{"compound": "NiAs-type niobium monosulfide", "space_group": "P6_3/mmc", "method": "r²SCAN", "density of states within about 0.2 eV of the Fermi energy [states/eV per atom]": 0.662, "mean carrier speed at the Fermi energy [10⁵ m/s]": 5.500}
{"compound": "Co5Cu2Ag7", "space_group": "P4/mmm", "method": "MACE-MPA-0 (machine-learned potential)", "min. optical phonon freq. at Γ (imag. as negative) [1/cm]": 29.42}
{"compound": "W5Mo4", "space_group": "I4/mmm", "system": "+4.5% uniaxial strain along [110]", "method": "r²SCAN", "density of states within about 0.2 eV of the Fermi energy [states/eV per atom]": 0.468, "strain energy per atom [meV/atom]": 34.35, "applied uniaxial stress (σ > 0 for tension) [GPa]": 15.32}
{"compound": "AsGdMgO", "space_group": "P4/nmm", "method": "HSE06", "max. atomic spin moment m_s [μB]": 6.851}
{"compound": "Ge4Ti3Zr2", "space_group": "P2_1/c", "system": "biaxial ε_∥ = +1.6%, (001) plane", "method": "r²SCAN", "unit-cell parameter a [Å]": 7.061, "lattice parameter b [Å]": 7.045, "c-axis length [Å]": 6.745, "crystallographic density D_x [g/cm³]": 6.508, "nearest-neighbor distance averaged over all atoms [Å]": 2.621, "minimum first-shell distance around Ge [Å]": 2.570}
{"compound": "In11Nb5", "space_group": "P4mm", "method": "MACE-MPA-0 (machine-learned potential)", "second-order elastic constant C44 [GPa]": 24.31, "Voigt-Reuss-Hill Poisson ratio ν_VRH": 0.372}
{"compound": "Mn6STe5", "space_group": "R3", "system": "-0.8% axial strain in the [11-20] direction", "method": "HSE06", "mean atomic volume [A^3/atom]": 24}
{"compound": "CaGePdSn", "space_group": "R3m", "system": "constrained to the CaPdGaGe lattice", "method": "r²SCAN", "density of states within about 0.2 eV of the Fermi energy [states/eV per atom]": 0.376, "mean carrier speed at the Fermi energy [10⁵ m/s]": 5.882}
{"compound": "Al2PdPt3Y2", "space_group": "P3m1", "system": "-0.5% axial strain in the [0001] direction", "method": "PBEsol", "density of states within about 0.2 eV of the Fermi energy [states/eV per atom]": 0.522, "strain energy per atom [meV/atom]": 0.181, "applied uniaxial stress (σ > 0 for tension) [GPa]": -0.682}
{"compound": "CoFeMnNi", "space_group": "I-4m2", "method": "MACE-MPA-0 (machine-learned potential)", "remark": "without LO-TO splitting", "highest-frequency Γ mode without LO–TO splitting [1/cm]": 234}
{"compound": "Cu2HgSeSiTe3", "space_group": "Cm", "system": "50% unlike-species pairs, Cm ordering", "method": "WC", "remark": "doubtful: it includes the strain energy of another functional's geometry", "relative energy vs. the Cm ordering with 67% heteroatomic pairs [meV/atom]": 68.08}
{"compound": "Cl6CsFeMn", "space_group": "P-31c", "method": "PBEsol", "remark": "not the ground state", "E_form [eV per atom]": -1.2}